DFT results

Cl-adsorbed Cu(111) (θ = 1.5 Cl/nm², initially adsorbate-free surface) (0.66 nm² supercell) was studied in r²SCAN+rVV10 (remark: from a provisional projection), where its mean Cl-Cu ICOHP (added Cl bonded to 3 Cu, in an fcc hollow) equals -1.24 eV and its mean Cl-Cu bond order ICOBI (added Cl bonded to 3 Cu, in an fcc hollow) equals 0.16.